Compound; System; Method; Remark; C_Q(¹⁷O) [MHz]
a-InGaZnO4 model prepared by cooling at 270 K/ps; "O atom (bonded to 1 In, 1 Ga and 2 Zn; 1.76 Å from the defect) at an O vacancy (charge +2; the missing O was bonded to 1 In, 1 Ga and 1 Zn; nearest metals Zn at 1.7 Å, In at 2.1 Å, Ga at 2.9 Å, Zn at 3.2 Å and Zn at 3.5 Å)"; LAK on r2SCAN geometries; "such values missed their lab check; a learned potential made the glass; includes a lasting rearrangement of the glass"; 2.18